Computed values

[r2SCAN+SOC] TaAlB [C2/c, no. 15], point defect Ga_B, 1 of 10 replaced: density of states within about 0.4 eV of the Fermi level = 0.324 states/eV per atom
[hybrid DFT (HSE06)] SrY4Se5 [R-3m], neutral Se vacancy (site 1 of 3), 30-atom cell: density of states within about 0.4 eV of the Fermi level = 0.382 states/eV per atom